Simulation summary

Compound, Case, Theory, Remark, Threshold energy for recoil ejection [eV], Ratio of threshold recoil energy to frozen-atom removal energy
"Si(100)-(2×1), with one H on each dimer atom, then modified (H replaced by F: 0.8 per nm²)", "recoil ejection of SiF from the surface, kick along the outward normal to the group SiF as a whole, which has 3 Si-Si bonds to the surface and whose Si lies 1.51 Å below the highest atom, 1.18 nm² cell at 0 K", r2SCAN molecular dynamics, this method missed its lab check on differences between elements' cohesive energies; the threshold for a recoil of one of its atoms alone could be quite different, 8.46, 1.32
initially clean Cu(111) with 4.6 F atoms added per nm², "recoil ejection of F from the surface, 0.66 nm² slab at 0 K, outermost F launched along the outward normal, 3 bonds to substrate Cu", r2SCAN molecular dynamics, this method missed its lab check on differences between elements' cohesive energies; the fragment may still share charge with the slab where its flight was stopped, 4.16, 1.03
α-cristobalite SiO2(101) at a coverage of 4.9 F/nm², "recoil ejection of O from the surface, O sitting 1.42 Å below the top atom, 2-fold coordinated to substrate Si, kicked straight out along the normal, lateral cell area 1.63 nm², 0 K", r2SCAN molecular dynamics, not checked against measurements, 11.6, 1.22
"bare Si0.5Ge0.5(100), with buckled dimers (p(2×2))", "recoil ejection of Si from the surface, kick 50° from the outward normal at a random open azimuth to the Si atom, which has 3 Si-Ge bonds to the surface and lies 0.88 Å below the highest atom, 1.22 nm² cell at 0 K", r2SCAN molecular dynamics, not checked against measurements; it probably has to squeeze past another atom, 6.93, 1.17
bare NbN(100), "recoil ejection of N from the surface, kick along the outward normal to the N atom, which has 5 N-Nb bonds to the surface and is outermost, 0.78 nm² cell at 0 K", r2SCAN molecular dynamics, not checked against measurements, 7.72, 1.08
"initially bare TiN(100), then modified (N replaced by O: 1.4 per nm²)", "recoil ejection of TiO from the surface, kick along the outward normal to the group TiO as a whole with ligands that it shared with its neighbours, which has 4 Ti-N and 4 O-Ti bonds to the surface and whose Ti lies 0.20 Å below the highest atom, 0.71 nm² cell at 0 K", r2SCAN molecular dynamics, not checked against measurements; the threshold for a recoil of one of its atoms alone could be quite different, 10.7, 0.85
"β-Si3N4(0001) with 6.0 NH2 and 6.0 NH per nm², then modified (NH2 replaced by Cl: 0.7 per nm²)", "recoil ejection of Cl from the surface, primary knock-on atom Cl, 0.48 Å deeper than the outermost atom, 1 Cl–Si bond to the slab, directed along the normal toward vacuum, 1.50 nm² cell, 0 K", r2SCAN molecular dynamics, not checked against measurements; the fragment may still share charge with the slab where its flight was stopped, 6.26, 1.27
clean GaN(10-10) surface, "recoil ejection of N from the surface, kick 25° from the outward normal at a random open azimuth to the N atom, which has 3 N-Ga bonds to the surface and is outermost, 0.99 nm² cell at 0 K", r2SCAN molecular dynamics, not checked against measurements, 8.41, 1.22
"initially bare Ru(0001), then modified (added Cl: 4.0 per nm²)", "recoil ejection of Cl from the surface, kick along the outward normal to the Cl atom, which has 3 Cl-Ru bonds to the surface and is outermost, 0.76 nm² cell at 0 K", r2SCAN molecular dynamics, this method missed its lab check on differences between elements' cohesive energies, 3.96, 1.01
"monolayer of MoS2, then modified (added O: 5.7 per nm²)", "recoil ejection of MoO6S from the surface, 1.40 nm² cell, 0 K, initial velocity along the outward normal given to the whole MoO6S unit, which is anchored by 1 Mo-O bond and whose Mo sits 2.66 Å below the top atom", r2SCAN molecular dynamics, "not checked against measurements; may be off, as the trajectory didn't conserve energy well; the threshold for a recoil of one of its atoms alone could be quite different", 2.34, 0.79
clean ZrN(100) surface, "recoil ejection of N from the surface, 0.84 nm² slab at 0 K, outermost N launched along the outward normal, 5 bonds to substrate Zr", r2SCAN molecular dynamics, not checked against measurements, 9.03, 1.08